DFT results

Formula  System  Method  Remark  Length of the new H-N bond in the product [Å]
clean c-TaN(100), distorted  reaction Ru(EtCp)2 → C14H17Ru* + H* (by C-H scission, with the H going to the surface's N; Ru(EtCp)2 = bis(ethylcyclopentadienyl)ruthenium), in-plane cell area 1.54 nm²  r²SCAN+rVV10  a structure isn't fully relaxed; the ideal slab's distortion is peculiar to this cell  1.03